At the LAK on r2SCAN geometries level, an O atom (bonded to 1 In, 1 Ga and 1 Zn; 2.98 Å from the defect) at an O vacancy holding one H (charge -1; as H on metal; the missing O was bonded to 1 In, 1 Ga and 1 Zn; nearest metals In at 1.5 Å, Ga at 1.7 Å, Zn at 1.9 Å, Zn at 3.4 Å and Zn at 3.4 Å) in a-InGaZnO4 (low density, 5.24 g/cc) (remark: such values missed their lab check; a learned potential made the glass; metals trap two of the electrons, and in HSE06 such forms are almost never as stable as charge +1) shows a ¹⁷O C_Q of 4.92 MHz.